Simulation summary

Calculations on LaRh2Ga9 (P6/mmm) with DFT (r2SCAN) yield a real part ε$_1$ of the complex permittivity for 633 nm light of -3.5 and an absorptive part ε$_2$ of the complex permittivity for 633 nm light of 40.

With DFT (r2SCAN), we obtain for Ag$_7$Al$_2$Ga$_2$ (Imm2) a hyperbolic bandwidth of 0.00 eV and a mean imaginary part of the interband dielectric function from 800 to 2500 nm of 41.

Calculations on tetragonal SrRhPdGa₂ (P4/nmm) with DFT (r2SCAN) yield a 400–700 nm absorption cross section per volume of a sphere in water in the small-particle limit of 25 μm²/μm³ and a 700–1350 nm absorption cross section per volume of a sphere in water in the small-particle limit of 5.0 μm²/μm³.

With DFT (r2SCAN), we obtain for AuLaO$_2$ (Immm) a pressure coefficient of the band gap dE_g/dP of -57.3 meV/GPa, a computed derivative of the band gap with respect to ln V of 4.46 eV, a computed rate of change of the minimum vertical gap with the natural logarithm of volume of 4.25 eV and a bulk modulus of 77.8 GPa.

With r²SCAN + SOC, we obtain for C24H16Au2N8Pt (P-1) a hole-band spin splitting of 0.00 meV, a linear spin-splitting coefficient for holes of 0.00 eV Å, a spin-orbit-induced spin splitting in the conduction band of 0.00 meV and a SOC-induced spin-splitting parameter α (conduction band) of 0.00 eV Å.

Calculations on NaMgCoH6 (F-43m) with DFT (r2SCAN) yield a sodium electric field gradient (V$_{zz}$) of 0.00 ×10²¹ V/m², a magnesium electric field gradient (V$_{zz}$) of 0.00 ×10²¹ V/m², a cobalt electric field gradient (V$_{zz}$) of 0.00 ×10²¹ V/m², a hydrogen electric field gradient (V$_{zz}$) of 1.03 ×10²¹ V/m², an asymmetry parameter η of the H EFG tensor of 0.05 and an unsigned quadrupole coupling constant (QCC) of H of 0.071 MHz.

Calculations on rhombohedral C₁₂H₃₆AlCl₃O₆S₆ (R3̄) with r²SCAN+rVV10 yield an electron effective mass of 3.10 m_0.

Calculations on CsPuBr6 (R-3m) with r²SCAN+U yield a mean atomic volume of 38.9 Å^3/atom.